| Formula | Space group | Case | Method | Remark | Result |
|---|---|---|---|---|---|
| SiC | F-43m | (100) cleavage, split across an interplanar gap of 1.09 Å, exposing silicon on one face and carbon on the opposite face | r²SCAN | - | traction at a rigid opening displacement of 0.15 Å 41.7 GPa; traction at a rigid opening displacement of 0.3 Å 72.8 GPa; traction at a rigid opening displacement of 0.45 Å 88.6 GPa; traction at a rigid opening displacement of 0.54 Å 89.6 GPa; traction at a rigid opening displacement of 0.6 Å 90.3 GPa; traction at a rigid opening displacement of 0.8 Å 80.6 GPa |
| hydroxylated m-HfO2(-111) with 2.3 terminal OH, 2.3 bridging OH and 2.3 H2O per nm² | - | Si atom (in SiH3; bonded to 3 H, and to O of the surface) of the adsorbed product of the step O-H* + SiH3(NiPr2) → O-SiH3* + HNiPr2, adsorption density 0.76 nm⁻² | PBEsol ΔSCF on r2SCAN+rVV10 geometries | its lab check passed, but had no case like this; the product may have lower forms | Si 2p3/2 binding energy (referenced to the vacuum level of the adsorbate-free surface, calibrated to one measured line) 105.99 eV |
| H interstitial near the amorphous ZrO2/amorphous Al2O3 interface | - | z = 4.2 Å into a-ZrO2 (z = 0 at interface 2), nearest bonded atoms 1 O at q = +1 and 2 Zr at q = -2 | HSE06 | one site in one model; a metastable level; the glass itself may hold the carrier; the H stays a proton, with its electrons on the stack's own atoms; this method missed its lab check | thermodynamic transition level ε(+1/0) relative to the valence band maximum of amorphous ZrO2 4.61 eV; (+1/0) charge transition level below the CBM of amorphous ZrO2 0.45 eV; thermodynamic transition level ε(+1/0) relative to the valence band maximum of amorphous Al2O3 4.23 eV; (+1/0) charge transition level below the CBM of amorphous Al2O3 1.21 eV |
| OH-terminated α-cristobalite SiO2(101) bearing 4.9 single Si–OH groups per square nanometer | - | surface O atom (bonded to H and Si, and to Zr of the adsorbate; 0.1 Å above the adsorbate-free surface's top heavy atom) beside intact adsorbed Zr(OEt)4, adsorption density 0.61 nm⁻² | r2SCAN+rVV10 | - | bond length d(O-H) 0.98 Å; bond length d(O-Si) 1.65 Å; O–Zr bond length to the adsorbate 2.43 Å |